Computed values

PET-OMat-S (machine-learned potential) run on Mg2PdAl (P63/mmc) finished: lowest Γ-point phonon frequency excluding acoustic modes (imaginary reported as negative) = 84.38 cm⁻¹